{"formula": "α-cristobalite SiO2(101) with 4.9 single silanols per nm²", "case": "C atom (in C4H13MoN2; bonded to 3 H and N; 1.8 Å above the adsorbate-free surface's top heavy atom; one of 2 alike) of the adsorbed product of the step O-Mo(NMe2)3* → O-MoH(NMe2)2* + MeN=CH2 (earlier: Mo(NMe2)4 binds at O-H and loses NMe2 as HNMe2), coverage 0.61 per nm²", "xc": "r2SCAN on r2SCAN+rVV10 geometries", "remark": "not fully relaxed in its magnetic state; the product may have lower forms", "Bader charge of C (ground state) [e]": 0.36, "Bader charge of C (with the core hole, counting its charge) [e]": -0.77, "adsorbate's gain of Bader electrons with the core hole (which overstates the charge transfer)": 0.12, "range of the initial-state C 1s shifts over the like atoms (highest less lowest) [eV]": 0.29}
{"formula": "Ru(0001) with one hcp-bound O atom per four top-layer Ru atoms (2×2 periodicity)", "case": "C atom (bonded to 3 F and C; one of 2 alike) of intact adsorbed hexafluoroacetylacetone (enol), adsorbed at a surface density of 0.99 × 10¹⁴ per cm²", "xc": "r2SCAN on r2SCAN+rVV10 geometries", "Bader charge of C (ground state) [e]": 1.80, "Bader charge of C (with the core hole, counting its charge) [e]": 0.84, "adsorbate's gain of Bader electrons with the core hole (which overstates the charge transfer)": 0.63, "range of the initial-state C 1s shifts over the like atoms (highest less lowest) [eV]": 0.06}